Compound & Symmetry & Method & Remark & ω_max(Γ) [cm⁻¹] \\
\hline
CN2Nb2Ti & I4mm & MACE-MPA-0 (machine-learned potential) & without LO-TO splitting & 615 \\
AsPTa2 & Imm2 & SevenNet-l3i5 (machine-learned potential) & without LO-TO splitting & 338 \\
Cd3ZnSe4 & Cm & Stillinger-Weber (force field) & without LO-TO splitting & 303 \\
Ru2SSb2Te & P21 & PBE & without LO-TO splitting & 335 \\
CoCuAl3 & P3m1 & EAM (force field) & without LO-TO splitting & 320 \\
Cl4MgZn & P2/m & PET-MAD-S 1.6+D3(BJ) (machine-learned potential) & without LO-TO splitting & 334 \\
Mo4Nb3 & C2/m & MACE-MPA-0 (machine-learned potential) & without LO-TO splitting & 242 \\
Fe4Ni & I4/m & MACE-MPA-0 (machine-learned potential) & without LO-TO splitting & 252 \\
GeNa2O4Zn & C2/m & PBE & without LO-TO splitting & 567 \\
Al5AsP4 & R3m & SevenNet-l3i5 (machine-learned potential) & without LO-TO splitting & 427 \\
N5Ti2VZr2 & Immm & PET-OMat-S (machine-learned potential) & not the ground state; without LO-TO splitting & 574 \\
CoGeNiSi & P21/m & PBEsol & without LO-TO splitting & 412 \\